Calculated properties

* AgNiAsO4 [Cmcm]: PBE+U lattice constant a 5.555 Å, lattice constant b 9.073 Å, lattice constant c 6.838 Å
* CN2Nb2Zr [I4/mmm], biaxially strained by +3% in the (110) plane: DFT-PBEsol lattice constant a 3.201 Å, lattice constant c 13.72 Å, density 7.498 g/cm³, mean distance to the nearest neighbour 2.200 Å, shortest distance from N to its first shell of neighbours 2.222 Å, longest distance from N to its first shell of neighbours 2.342 Å
* bismuth telluride (Bi2Te3) [R-3m]: GW (G0W0 from PBEsol) calculated band gap 0.47 eV; vs observed: band gap = 0.13 eV (tetradymite-type, 300 K)
* LuO8ScTa2 [P2]: DFT-r2SCAN formation energy -3.52 eV/atom
* Pt5Ta3W2 [P4/mmm], (001) biaxial strain, ε∥ = -2.25%, ε⊥ = 0: EAM (force field) (remark: doubtful: it relaxed to a cell whose proportions differ from the given one's by over 8%) energy relative to the unstrained cell 22.23 meV/atom, mean in-plane stress, positive in tension -10.35 GPa
* ordered Mg0.5Zn0.5O [Cm], biaxially strained by +3% in the (001) plane: PET-OMat-S+D3(BJ) (machine-learned potential) volume 12.3 Å³/atom
* CoCr3Li2O8 [P-1]: DFT-r2SCAN largest spin moment on one atom 2.730 μB
* Cd6Mg2S3Se5 [Cm], (001) biaxial strain, ε∥ = +2%, ε⊥ = 0: DFT-r2SCAN hole mass (harmonic mean over directions) 0.428 m_e, energy relative to the unstrained cell 7.058 meV/atom, mean in-plane stress, positive in tension 2.229 GPa